First-principles data

| compound | system | method | remark | result |
|---|---|---|---|---|
| amorphous indium gallium zinc oxide with an atomic ratio of In:Ga:Zn = 2:1:2 | O atom (bonded to 2 In and 1 Zn; 3.15 Å from the defect) at an O vacancy holding one H (charge -1; as H on metal; the missing O was bonded to 1 In, 1 Ga and 1 Zn; nearest metals Ga at 1.8 Å, Zn at 1.9 Å, Zn at 2.5 Å, In at 2.7 Å and Ga at 3.6 Å) | HSE06 on r2SCAN geometries | such values missed their lab check; a learned potential made the glass; it may ionize in a larger cell; metals trap two of the electrons, and in HSE06 such forms are almost never as stable as charge +1 | NQCC C_Q for ¹⁷O 5.50 MHz |
| a-InZnO (In:Zn = 1:2) | O atom (bonded to 4 In; 2.78 Å from the defect) at an O vacancy (charge 0; the missing O was bonded to 2 In and 2 Zn; nearest metals In at 1.5 Å, Zn at 1.9 Å, Zn at 2.4 Å, In at 2.5 Å and Zn at 2.9 Å) | HSE06 on r2SCAN geometries | such values missed their lab check; a learned potential made the glass; includes a lasting rearrangement of the glass | NQCC C_Q for ¹⁷O 2.13 MHz |
| a-GaZnO (Ga:Zn = 5:1) | O atom (bonded to 2 Ga and 1 Zn; 2.99 Å from the defect) at an O vacancy holding one H (charge +1; as H on metal; the missing O was bonded to 3 Ga; nearest metals Ga at 1.8 Å, Ga at 2.1 Å, Ga at 2.9 Å, Ga at 3.1 Å and Ga at 3.7 Å) | HSE06 on r2SCAN geometries | such values missed their lab check; a learned potential made the glass; includes a lasting rearrangement of the glass | NQCC C_Q for ¹⁷O 4.88 MHz |
| amorphous In-Zn oxide (In:Zn = 5:1) | O atom (bonded to 2 In and 2 Zn; 3.72 Å from the defect) at an O vacancy holding two H (charge +2; as one H on metal and a hydroxyl; the missing O was bonded to 3 In; nearest metals In at 2.0 Å, In at 2.1 Å, In at 2.3 Å, Zn at 3.4 Å and In at 3.6 Å) | DFT (r2SCAN) | such values missed their lab check; a learned potential made the glass | NQCC C_Q for ¹⁷O -1.60 MHz; electric field gradient asymmetry parameter 0.33 |
| amorphous indium gallium zinc oxide with an atomic ratio of In:Ga:Zn = 4:1:1 | O atom (bonded to 2 In and 1 Ga; 3.38 Å from the defect) at an O vacancy (charge +2; the missing O was bonded to 2 In and 1 Zn; nearest metals Zn at 1.9 Å, In at 1.9 Å, In at 2.3 Å, In at 3.1 Å and In at 3.2 Å) | LAK on r2SCAN geometries | such values missed their lab check; a learned potential made the glass | NQCC C_Q for ¹⁷O 5.05 MHz |
| amorphous indium gallium zinc oxide with an atomic ratio of In:Ga:Zn = 1:4:1 | O atom (bonded to 3 Ga; 2.36 Å from the defect) at an O vacancy holding two H (charge +2; as one H on metal and a hydroxyl; the missing O was bonded to 3 Ga and 1 Zn; nearest metals Ga at 1.8 Å, Ga at 2.0 Å, Ga at 2.4 Å, Zn at 2.7 Å and Ga at 3.5 Å) | HSE06 on r2SCAN geometries | such values missed their lab check; a learned potential made the glass | NQCC C_Q for ¹⁷O 6.57 MHz |
| a-InZnO (In:Zn = 1:1) | O atom (bonded to 2 In and 2 Zn; 3.26 Å from the defect) at an O vacancy (charge +2; the missing O was bonded to 4 In; nearest metals In at 1.7 Å, In at 2.5 Å, In at 2.7 Å, In at 2.7 Å and Zn at 3.5 Å) | HSE06 on r2SCAN geometries | such values missed their lab check; a learned potential made the glass; the structure isn't a minimum in HSE06 | NQCC C_Q for ¹⁷O 2.44 MHz |
| amorphous Ga-Zn oxide (Ga:Zn = 2:1) | O atom (bonded to 2 Ga and 1 Zn; 3.33 Å from the defect) at interstitial H (charge -1; as H on metal; nearest metals Ga at 1.6 Å, Ga at 2.5 Å, Zn at 2.6 Å, Ga at 2.9 Å and Ga at 3.1 Å) | HSE06 on r2SCAN geometries | such values missed their lab check; a learned potential made the glass; usually not the lowest form at this charge | NQCC C_Q for ¹⁷O 6.06 MHz |